Simulation summary

Task: estimate the r2SCAN+rVV10 result for a shorted capacitor of polar (Pca21) ZrO2 (001) between Ti-ended TiN(111) electrodes (8 cation planes thick, rock-salt TiN strained to fit the film, abrupt single-domain model, polarization counted from cubic fluorite) (remark: this method missed its lab check; a band edge is near the Fermi level in r2SCAN+rVV10, so carriers may spill into the film; electrons in the film probably pin an interface's barrier; includes any change in the interface's bonding).
Answer: Φn(P away from electrode) − Φn(P toward electrode) 0.58 eV